According to DFT-PBEsol, La2OCl in R-3m has a lowest Γ-point phonon frequency excluding acoustic modes (imaginary reported as negative) of 109.3 cm⁻¹, a ρ_ph(300 K) in the ab plane of 22.70 micro-ohm cm, a c-axis resistivity due to electron-phonon scattering at 300 K of 25.58 micro-ohm cm, an EPC constant λ of 0.525 and an electronic mean free path at T = 300 K of 5.124 nm.
At the DFT (LDA) level, CuNiRuTa in Pmmm, No. 47 shows a DOS within ~0.2 eV of E_F of 0.228 states/eV per atom and an average v_F of 3.796 10⁵ m/s.
According to HISS, Sc2Ag3 in I4/mmm has a theoretical bandgap of 0.0 eV.
According to DFT-r2SCAN, cubic rhenium trioxide in Pm-3m, No. 221 (+0.5% uniaxial strain along [111]) has a length of lattice vector a of 3.748 Å, a density of 7.385 g/cm³, a mean nearest-neighbour (NN) spacing of 1.874 Å, a shortest Re–neighbor distance in the first coordination shell of 1.874 Å, a distance from Re to its farthest first-shell neighbor of 1.874 Å and a strain averaged over the two transverse directions of -0.185 %. Experimentally, unstrained ReO3 (Pm-3m) has a density of 7.43 g/cm³. Experimentally, unstrained ReO3 (ReO3 type, simple cubic, Pm-3m) has a = 3.742 Å.
At the DFT-HSE06 level, Ag3Al5 in P2/m, No. 10 shows a bulk modulus of 87 GPa.
At the DFT-PBEsol level, F4HgMg in P4/mmm, No. 123 shows a V/N of 12 Å³/atom.
According to WC, CdGa6Hf3Zn2 in C2/m, No. 12 has a DOS within ~0.4 eV of E_F of 0.297 states/eV per atom.
According to optB88-vdW, HfSeTe in P3m1, No. 156 has a DOS within ~0.2 eV of E_F of 0.139 states/eV per atom.
At the DFT (LDA) level, AsLiSr in P63/mmc, No. 194 shows a theoretical bandgap of 1.0 eV.
At the DFT-PBEsol level, NbRu2Ta2W in Cmmm, No. 65 (at 10 GPa) shows a DOS within ~0.2 eV of E_F of 0.674 states/eV per atom.
At the WC level, beta-gallium nitride (-1.6% biaxial strain in the (001) plane) shows a strain energy E_s of 5.217 meV/atom and an average in-plane stress (tensile positive) of -4.209 GPa.
According to PET-OMAD-S+D3(BJ) (machine-learned potential), Be2SSe in Imma, No. 74 has an isotropic shear modulus μ (Hill approximation) of 31.98 GPa, a Hill Young's modulus E_H of 75.46 GPa, a largest normal-mode wavenumber at the simulation cell's Brillouin-zone center of 675.6 cm⁻¹, a formation energy referenced to the P4/nmm phases of BeSe and BeS of 3.296 meV/atom and a Poisson's ratio ν_H in the Hill approximation of 0.180.
According to DFT-r2SCAN, Si2CSn in Fmm2 (-3% biaxial strain in the (010) plane) has a lowest Γ-point phonon frequency excluding acoustic modes (imaginary reported as negative) of 149.3 cm⁻¹.
According to AM05, Sc3SeTe2 in Immm has a DOS within ~0.2 eV of E_F of 0.643 states/eV per atom.
At the DFT (LDA) level, S3Se7SnW4 in P3m1, No. 156 shows a heat of formation of -0.3 eV atom⁻¹.
At the PET-OMat-S (machine-learned potential) level, Al7GaN8 in Cmmm, No. 65 (+2% biaxial strain in the (001) plane) shows a lattice thermal conductivity (κ_xx + κ_yy + κ_zz)/3 at 300 K of 16.30 W m⁻¹ K⁻¹ and a mean κ_lat of the monoisotopic crystal at T = 300 K of 16.34 W m⁻¹ K⁻¹.